A knocked-on magnesium atom in MgO (magnesium oxide) in Fm-3m (bonded to 6 O, 184-atom cell at 0 K, kicked along [-1 -0.88 -0.23], 42° from pointing at a bonded neighbour, on a line that passes 0.6 Å from the Mg atom 2.9 Å ahead, one trajectory after a recoil of 74 eV) was studied in r2SCAN molecular dynamics, where its time to peak potential energy equals 45.8 fs, its PKA displacement at the potential energy maximum equals 3.38 angstrom, its minimum Mg–Mg pair separation r_min attained in the simulation box equals 1.12 angstrom, its minimum Mg–O distance reached in the cell equals 1.21 angstrom and its minimum O–O pair separation r_min attained in the simulation box equals 1.71 angstrom. A knocked-on phosphorus atom in GaP (gallium phosphide) in F-43m (bonded to 4 Ga, 144-atom cell at 0 K, kicked along [0.75 0.4 1], 54° from pointing at a bonded neighbour, on a line that passes 1.3 Å from the P atom 3.6 Å ahead, one trajectory after a recoil of 14.3 eV) was studied in r2SCAN molecular dynamics, where its time to peak potential energy equals 206.8 fs, its PKA displacement at the potential energy maximum equals 4.16 angstrom, its minimum Ga–Ga pair separation r_min attained in the simulation box equals 2.20 angstrom, its minimum Ga–P distance reached in the cell equals 1.99 angstrom and its minimum P–P pair separation r_min attained in the simulation box equals 1.80 angstrom.